Relaxed structures from a DFT study of interstitial Cu at the Cd core of the 30° Shockley partial in CdTe (F-43m)

They can include metastable forms and reference structures, such as a clean host or a free molecule. Learned potentials proposed many of the starting structures, and made any amorphous part.

The defect in the dipole's cell (Cd288CuTe288, charge +1), relaxed in r2SCAN:
577
Lattice="24.8616 -22.7179 1.0841 23.4425 22.7179 -1.3517 0 0 18.5481" pbc="T T T"
Cd 33.172 11.873 -0.663
Cd 17.074 11.757 -0.552
Te 19.801 7.06 -0.49
Te 27.879 7.093 -0.453
Cd 30.533 8.064 -0.527
Te 22.465 10.846 -0.486
Te 30.512 10.89 -0.548
Cd 25.143 11.789 -0.486
Te 17.108 14.623 -0.548
Te 25.161 14.634 -0.461
Cd 19.799 15.545 -0.47
Cd 27.845 15.58 -0.505
Cd 27.948 4.261 -0.358
Cd 22.476 7.998 -0.448
Te 19.863 18.407 -0.384
Te 27.893 18.423 -0.426
Cd 22.563 19.315 -0.374
Te 30.872 -0.499 -0.131
Cd 17.439 0.38 -0.059
Cd 25.509 0.476 -0.139
Cd 33.481 0.525 -0.13
Te 20.348 -4.241 0.126
Cd 23.006 -3.3 0.059
Cd 31.094 -3.339 0.106
Te 36.612 -4.201 0.204
Te 17.759 -8.027 0.345
Cd 36.589 -7.088 0.323
Cd 15.04 -3.239 0.343
Cd 12.414 -7.072 0.615
Cd 39.318 -3.381 0.612
Te 9.733 -8.03 0.734
Te 12.393 -4.276 0.688
Cd 7.134 -3.305 0.846
Te 39.597 -0.502 0.919
Te 47.645 -0.522 0.856
Cd 44.912 0.525 0.921
Te 7.25 -0.463 0.966
Cu 2.007 -0.298 1.105
Cd 4.696 0.582 1.104
Te 4.869 3.388 1.331
Cd 7.615 4.292 1.34
Cd 39.945 4.387 1.329
Te 7.649 7.134 1.441
Te 39.921 7.186 1.411
Cd 37.231 0.766 1.558
Te 13.111 3.182 1.62
Te 37.247 3.52 1.637
Cd 10.375 7.997 1.555
Cd 34.528 8.138 1.63
Te 34.525 10.947 1.647
Cd 13.062 11.794 1.642
Te 15.751 7.04 1.735
Cd 15.772 4.173 1.785
Te 31.893 7.123 1.789
Cd 18.431 7.975 1.821
Te 18.428 10.834 1.774
Te 26.495 10.867 1.832
Cd 21.11 11.765 1.83
Cd 29.165 11.828 1.777
Te 29.175 14.661 1.812
Te 21.256 3.307 1.936
Cd 31.927 4.303 1.871
Te 23.849 7.083 1.877
Cd 26.517 8.029 1.863
Te 21.134 14.619 1.851
Cd 23.82 15.547 1.864
Cd 26.554 19.319 1.893
Cd 13.6 0.313 1.997
Te 29.303 3.301 1.967
Cd 23.92 4.243 1.97
Te 23.866 18.4 1.95
Te 26.868 -0.481 2.189
Te 34.869 -0.492 2.2
Cd 21.5 0.48 2.173
Cd 29.514 0.476 2.172
Te 18.862 -0.478 2.255
Cd 24.397 -18.411 2.443
Te 32.489 -4.255 2.44
Te 24.374 -4.244 2.382
Cd 27.042 -3.314 2.372
Te 21.719 -19.394 2.517
Te 24.465 -15.586 2.529
Cd 27.151 -14.625 2.501
Te 27.168 -11.791 2.524
Cd 29.858 -10.867 2.539
Te 21.775 -8.015 2.542
Te 29.843 -8.021 2.494
Cd 24.446 -7.076 2.484
Cd 32.531 -7.117 2.549
Cd 35.176 -3.361 2.487
Cd 19.001 -3.301 2.452
Cd 19.162 -14.602 2.626
Te 35.237 -11.855 2.621
Cd 21.812 -10.839 2.569
Te 16.363 -4.279 2.627
Te 19.138 -11.789 2.668
Te 37.934 -8.047 2.656
Cd 16.415 -7.087 2.673
Cd 13.765 -10.844 2.851
Te 13.748 -8.035 2.916
Cd 40.63 -7.157 2.853
Te 40.687 -4.285 2.929
Cd 43.396 -3.374 3.023
Cd 11.123 -3.275 3.032
Cd 8.409 -7.081 3.061
Te 8.435 -4.258 3.149
Te 43.615 -0.518 3.223
Cd 40.992 0.517 3.238
Te 11.184 -0.471 3.334
Cd 8.592 0.558 3.265
Te 3.247 -0.518 3.389
Cd 0.584 0.547 3.548
Te 41.181 3.32 3.629
Te 8.944 3.361 3.666
Cd 38.58 8.128 3.743
Cd 11.725 4.19 3.869
Te 11.693 7.055 3.898
Te 35.895 7.222 3.938
Cd 35.848 4.428 3.969
Cd 14.392 7.959 4.05
Te 14.395 10.834 3.975
Cd 33.173 11.877 3.975
Te 17.202 3.287 4.147
Cd 30.533 8.066 4.11
Te 30.513 10.892 4.091
Cd 17.079 11.762 4.09
Te 17.109 14.627 4.091
Cd 27.841 15.603 4.135
Te 33.28 3.328 4.196
Cd 19.872 4.226 4.245
Te 19.805 7.074 4.154
Te 27.879 7.093 4.183
Cd 22.482 8.006 4.193
Te 22.467 10.852 4.153
Cd 25.145 11.796 4.153
Te 25.163 14.64 4.181
Cd 19.799 15.55 4.173
Te 27.883 18.446 4.213
Te 25.295 3.305 4.299
Cd 27.947 4.261 4.278
Te 19.859 18.407 4.257
Cd 22.552 19.35 4.278
Te 14.897 -0.498 4.504
Te 22.863 -0.471 4.501
Te 30.871 -0.498 4.506
Cd 25.512 0.477 4.496
Cd 33.48 0.524 4.508
Cd 17.521 0.478 4.578
Cd 28.398 -18.397 4.739
Te 28.414 -4.251 4.702
Cd 23.015 -3.3 4.696
Cd 31.091 -3.337 4.742
Te 25.701 -19.365 4.767
Te 28.481 -15.567 4.818
Cd 25.823 -10.853 4.843
Te 25.799 -8.018 4.806
Cd 28.477 -7.093 4.806
Te 20.361 -4.25 4.769
Te 36.611 -4.204 4.841
Cd 20.414 -18.419 4.853
Te 20.463 -15.597 4.934
Cd 23.139 -14.628 4.854
Cd 31.19 -14.649 4.851
Te 23.145 -11.8 4.883
Te 31.205 -11.801 4.862
Cd 33.909 -10.907 4.941
Te 33.906 -8.038 4.876
Cd 20.425 -7.073 4.865
Cd 15.023 -3.278 4.945
Cd 17.794 -10.847 4.996
Te 17.763 -8.034 4.986
Cd 36.588 -7.091 4.959
Te 15.116 -11.781 5.157
Cd 39.317 -3.38 5.249
Cd 12.415 -7.082 5.252
Te 12.388 -4.277 5.347
Te 9.731 -8.025 5.374
Cd 7.129 -3.3 5.474
Te 39.596 -0.501 5.546
Te 47.563 -0.512 5.519
Te 7.226 -0.455 5.567
Cd 44.92 0.487 5.568
Cd 12.495 0.311 5.837
Cd 4.658 0.591 5.832
Te 4.873 3.397 5.97
Cd 7.628 4.28 6.003
Cd 39.944 4.386 5.964
Te 39.923 7.185 6.047
Te 7.654 7.125 6.089
Cd 37.229 0.766 6.186
Te 13.026 3.175 6.189
Cd 10.382 7.975 6.239
Te 37.246 3.519 6.272
Cd 34.528 8.14 6.267
Te 34.526 10.948 6.283
Cd 13.056 11.797 6.281
Cd 15.74 4.08 6.444
Te 15.728 6.977 6.376
Te 31.892 7.123 6.426
Te 18.422 10.817 6.412
Cd 29.164 11.833 6.413
Te 29.169 14.665 6.448
Cd 31.926 4.303 6.507
Te 23.853 7.084 6.515
Cd 18.399 7.951 6.462
Cd 26.521 8.03 6.501
Te 26.496 10.867 6.47
Cd 21.102 11.761 6.469
Te 21.138 14.617 6.488
Cd 23.82 15.569 6.502
Cd 26.567 19.387 6.543
Te 21.264 3.306 6.579
Te 29.302 3.301 6.603
Cd 23.927 4.245 6.609
Te 23.882 18.419 6.585
Te 26.865 -0.481 6.827
Te 34.87 -0.493 6.836
Cd 21.51 0.477 6.808
Cd 29.512 0.476 6.81
Te 18.872 -0.471 6.89
Te 24.375 -4.243 7.022
Cd 27.043 -3.313 7.011
Cd 24.377 -18.409 7.1
Cd 27.148 -14.631 7.143
Te 29.843 -8.021 7.13
Cd 24.445 -7.075 7.122
Te 32.487 -4.255 7.075
Cd 35.176 -3.363 7.123
Cd 18.985 -3.298 7.072
Te 21.704 -19.409 7.159
Te 24.461 -15.584 7.168
Te 27.167 -11.795 7.161
Cd 29.856 -10.867 7.176
Cd 21.813 -10.84 7.208
Te 21.775 -8.016 7.184
Cd 32.53 -7.115 7.181
Cd 19.165 -14.605 7.263
Te 35.238 -11.87 7.271
Te 19.139 -11.791 7.307
Te 37.932 -8.046 7.294
Cd 16.414 -7.072 7.302
Te 16.349 -4.267 7.26
Cd 13.765 -10.84 7.487
Cd 40.628 -7.155 7.491
Te 13.75 -8.032 7.555
Te 40.682 -4.285 7.567
Cd 8.4 -7.076 7.701
Cd 43.39 -3.365 7.661
Cd 11.079 -3.217 7.662
Te 8.414 -4.256 7.786
Te 43.578 -0.513 7.868
Cd 8.624 0.431 7.897
Cd 40.966 0.523 7.88
Te 3.244 -0.476 8.031
Cd 0.602 0.506 8.1
Te 11.21 -0.484 8.153
Te 8.918 3.283 8.315
Te 41.174 3.324 8.268
Cd 38.581 8.129 8.378
Cd 11.697 4.04 8.528
Cd 35.847 4.428 8.604
Te 11.699 6.955 8.55
Te 35.896 7.222 8.574
Te 14.389 10.822 8.607
Cd 33.172 11.876 8.611
Cd 14.371 7.945 8.673
Cd 30.534 8.066 8.747
Te 30.512 10.893 8.726
Cd 17.073 11.757 8.723
Te 17.107 14.623 8.726
Te 17.189 3.235 8.792
Te 33.279 3.328 8.832
Te 19.801 7.061 8.785
Te 27.88 7.093 8.821
Cd 22.476 8 8.826
Te 22.466 10.848 8.788
Cd 25.142 11.798 8.788
Te 25.163 14.641 8.814
Cd 19.797 15.553 8.805
Cd 27.839 15.614 8.772
Te 25.297 3.305 8.938
Cd 19.842 4.209 8.873
Cd 27.949 4.261 8.916
Te 19.863 18.409 8.889
Te 27.885 18.453 8.854
Cd 22.554 19.372 8.905
Te 14.843 -0.548 8.963
Te 22.86 -0.471 9.143
Te 30.87 -0.501 9.142
Cd 25.51 0.476 9.136
Cd 33.478 0.524 9.141
Cd 17.431 0.38 9.214
Te 28.416 -4.253 9.339
Cd 23.007 -3.301 9.333
Te 25.7 -19.387 9.397
Cd 28.392 -18.412 9.391
Te 25.8 -8.019 9.442
Cd 28.479 -7.095 9.443
Te 20.348 -4.241 9.4
Cd 31.093 -3.34 9.381
Cd 20.411 -18.421 9.487
Te 28.477 -15.577 9.458
Cd 23.139 -14.628 9.495
Cd 31.179 -14.649 9.487
Te 23.146 -11.8 9.522
Te 31.202 -11.8 9.498
Cd 25.824 -10.854 9.48
Te 33.903 -8.028 9.512
Cd 20.42 -7.063 9.502
Te 36.608 -4.204 9.479
Te 20.462 -15.597 9.573
Cd 33.901 -10.893 9.572
Cd 17.793 -10.842 9.631
Te 17.759 -8.027 9.619
Cd 36.587 -7.09 9.598
Cd 15.035 -3.239 9.617
Te 15.116 -11.78 9.792
Cd 12.411 -7.07 9.889
Cd 39.313 -3.38 9.886
Te 9.73 -8.027 10.007
Te 12.388 -4.274 9.962
Cd 7.128 -3.277 10.122
Te 47.569 -0.496 10.131
Te 39.58 -0.5 10.19
Te 7.214 -0.443 10.24
Cd 44.923 0.481 10.194
Cd 4.583 0.504 10.374
Te 4.86 3.336 10.607
Cd 7.588 4.265 10.614
Cd 39.94 4.389 10.601
Te 7.646 7.114 10.716
Te 39.92 7.188 10.685
Cd 37.216 0.769 10.828
Cd 10.366 7.987 10.829
Te 13.106 3.182 10.895
Te 37.242 3.522 10.911
Cd 34.53 8.138 10.904
Te 34.526 10.946 10.919
Cd 13.058 11.79 10.915
Te 15.75 7.04 11.009
Te 18.43 10.836 11.048
Cd 29.164 11.835 11.048
Cd 15.767 4.173 11.059
Cd 31.928 4.302 11.144
Te 31.894 7.122 11.062
Cd 18.43 7.976 11.095
Cd 26.517 8.03 11.136
Te 26.496 10.867 11.104
Cd 21.111 11.772 11.104
Te 21.14 14.625 11.122
Te 29.172 14.668 11.081
Cd 23.822 15.572 11.133
Te 21.256 3.307 11.21
Te 29.304 3.3 11.241
Cd 23.921 4.243 11.244
Te 23.849 7.083 11.151
Te 23.881 18.421 11.212
Cd 26.566 19.39 11.181
Cd 13.586 0.312 11.269
Cd 21.497 0.479 11.446
Cd 29.515 0.475 11.447
Te 18.859 -0.479 11.527
Te 26.868 -0.481 11.464
Te 34.86 -0.495 11.474
Cd 27.042 -3.314 11.646
Cd 24.38 -18.422 11.719
Te 32.487 -4.257 11.715
Te 24.374 -4.244 11.656
Cd 18.999 -3.301 11.725
Te 21.702 -19.412 11.793
Te 24.461 -15.592 11.804
Cd 27.146 -14.632 11.778
Te 27.167 -11.796 11.799
Cd 29.856 -10.87 11.814
Cd 21.811 -10.838 11.842
Te 21.775 -8.014 11.816
Te 29.842 -8.023 11.768
Cd 24.445 -7.075 11.758
Cd 32.53 -7.119 11.824
Cd 35.174 -3.363 11.762
Cd 19.163 -14.603 11.899
Te 35.234 -11.862 11.896
Te 19.138 -11.789 11.942
Te 37.932 -8.051 11.93
Cd 16.414 -7.088 11.946
Te 16.361 -4.279 11.899
Cd 13.766 -10.845 12.124
Cd 40.627 -7.157 12.125
Te 13.747 -8.036 12.188
Te 40.682 -4.286 12.201
Cd 8.405 -7.074 12.334
Cd 43.391 -3.366 12.289
Cd 11.118 -3.272 12.308
Te 8.43 -4.253 12.42
Te 43.575 -0.514 12.499
Cd 8.566 0.535 12.545
Cd 40.963 0.523 12.515
Te 11.172 -0.469 12.614
Te 3.239 -0.475 12.693
Cd 0.598 0.507 12.711
Te 8.935 3.345 12.939
Te 41.172 3.325 12.903
Cd 38.581 8.127 13.018
Cd 11.712 4.184 13.142
Cd 35.848 4.427 13.245
Te 11.689 7.05 13.171
Te 35.896 7.221 13.213
Te 14.393 10.832 13.248
Cd 33.173 11.876 13.247
Cd 14.388 7.956 13.323
Te 17.201 3.287 13.42
Te 19.805 7.073 13.427
Cd 30.534 8.065 13.382
Te 22.467 10.852 13.425
Te 30.513 10.891 13.359
Cd 17.077 11.761 13.362
Cd 25.145 11.796 13.424
Te 17.108 14.626 13.363
Te 25.163 14.639 13.446
Cd 19.798 15.549 13.44
Cd 27.841 15.604 13.407
Te 33.28 3.329 13.471
Cd 19.871 4.225 13.518
Te 27.879 7.093 13.456
Cd 22.481 8.006 13.466
Te 19.858 18.407 13.522
Te 27.887 18.446 13.487
Cd 22.551 19.349 13.532
Te 25.296 3.305 13.573
Cd 27.947 4.261 13.551
Te 14.893 -0.5 13.773
Te 22.863 -0.471 13.773
Te 30.87 -0.498 13.782
Cd 25.512 0.477 13.77
Cd 33.478 0.525 13.783
Cd 17.516 0.477 13.851
Te 25.698 -19.388 14.03
Cd 28.392 -18.416 13.999
Te 20.36 -4.25 14.042
Te 28.414 -4.251 13.976
Cd 23.015 -3.3 13.97
Cd 31.091 -3.337 14.017
Cd 20.409 -18.419 14.114
Te 28.481 -15.581 14.09
Cd 31.186 -14.656 14.12
Cd 23.136 -14.626 14.122
Te 31.205 -11.807 14.135
Cd 25.822 -10.853 14.116
Te 25.798 -8.018 14.08
Cd 20.424 -7.073 14.139
Cd 28.477 -7.093 14.079
Te 36.612 -4.203 14.115
Te 20.46 -15.595 14.209
Te 23.143 -11.798 14.157
Cd 33.907 -10.909 14.214
Te 33.906 -8.04 14.15
Cd 36.587 -7.09 14.232
Cd 15.021 -3.279 14.218
Cd 17.794 -10.848 14.27
Te 17.763 -8.034 14.259
Te 15.116 -11.781 14.431
Cd 12.415 -7.083 14.525
Cd 39.319 -3.379 14.522
Te 9.731 -8.026 14.643
Te 12.387 -4.278 14.62
Te 47.552 -0.509 14.74
Cd 7.133 -3.297 14.751
Te 39.603 -0.501 14.84
Cd 44.911 0.49 14.819
Te 7.226 -0.456 14.882
Cd 4.633 0.579 14.936
Cd 12.494 0.311 15.11
Te 4.866 3.374 15.244
Cd 39.943 4.386 15.24
Cd 7.619 4.27 15.269
Te 39.922 7.185 15.324
Te 7.651 7.118 15.36
Cd 37.234 0.763 15.475
Te 13.025 3.175 15.46
Te 37.247 3.517 15.55
Cd 10.378 7.971 15.511
Cd 34.528 8.139 15.541
Te 15.727 6.976 15.649
Te 34.526 10.948 15.556
Cd 13.055 11.797 15.554
Cd 15.74 4.079 15.717
Te 31.892 7.124 15.699
Cd 18.398 7.949 15.735
Te 18.419 10.815 15.685
Te 26.495 10.866 15.741
Cd 21.1 11.755 15.742
Cd 29.166 11.824 15.684
Te 29.173 14.656 15.714
Cd 31.926 4.304 15.782
Te 23.853 7.083 15.788
Cd 26.52 8.029 15.774
Te 21.132 14.612 15.759
Cd 23.817 15.543 15.769
Te 23.87 18.398 15.843
Cd 26.556 19.329 15.819
Te 21.264 3.306 15.852
Te 29.303 3.301 15.878
Cd 23.927 4.244 15.882
Te 26.865 -0.48 16.101
Te 34.869 -0.493 16.111
Cd 21.51 0.477 16.08
Cd 29.512 0.476 16.085
Te 18.873 -0.472 16.161
Cd 24.373 -18.405 16.335
Te 32.488 -4.255 16.349
Te 24.374 -4.243 16.296
Cd 18.985 -3.299 16.345
Cd 27.042 -3.313 16.285
Te 21.701 -19.408 16.425
Te 24.459 -15.581 16.437
Cd 27.148 -14.632 16.405
Te 27.167 -11.795 16.433
Cd 29.855 -10.868 16.446
Te 29.843 -8.021 16.403
Cd 24.445 -7.075 16.396
Cd 35.176 -3.362 16.397
Cd 19.164 -14.604 16.537
Te 35.237 -11.872 16.545
Cd 21.812 -10.839 16.481
Te 21.775 -8.015 16.458
Cd 32.53 -7.115 16.454
Te 16.349 -4.268 16.532
Te 19.139 -11.79 16.582
Te 37.932 -8.046 16.567
Cd 16.415 -7.072 16.576
Cd 13.766 -10.841 16.761
Te 13.751 -8.033 16.828
Cd 40.629 -7.156 16.763
Te 40.687 -4.284 16.84
Cd 43.397 -3.374 16.929
Cd 11.086 -3.216 16.936
Cd 8.404 -7.083 16.974
Te 8.422 -4.263 17.058
Te 43.616 -0.518 17.149
Cd 8.65 0.451 17.173
Cd 40.994 0.518 17.164
Te 3.229 -0.507 17.34
Te 11.225 -0.485 17.434
Te 41.181 3.322 17.542
Te 8.924 3.296 17.588
Cd 38.58 8.129 17.654
Cd 11.707 4.045 17.802
Te 11.7 6.958 17.824
Te 35.895 7.222 17.849
Cd 35.848 4.428 17.88
Cd 14.373 7.947 17.946
Te 14.389 10.823 17.88
Te 17.19 3.235 18.065
Te 33.28 3.329 18.107
Cd 19.844 4.209 18.147
Te 14.852 -0.549 18.238
Te 25.297 3.305 18.212
Cd 25.422 -22.164 18.339
Te 22.86 -0.471 18.417
Cd 28.394 -18.403 18.643
Te 28.416 -4.252 18.613
Te 25.695 -19.369 18.654
Cd 20.413 -18.417 18.749
Te 28.476 -15.572 18.726
Te 25.8 -8.018 18.716
Cd 28.479 -7.094 18.716
Te 20.463 -15.595 18.848
Cd 23.14 -14.628 18.764
Cd 31.18 -14.645 18.753
Te 23.146 -11.8 18.796
Te 31.202 -11.797 18.77
Cd 25.825 -10.853 18.751
Cd 33.902 -10.891 18.845
Te 33.904 -8.026 18.785
Cd 20.42 -7.063 18.776
Cd 17.793 -10.841 18.906
Te 15.115 -11.78 19.067
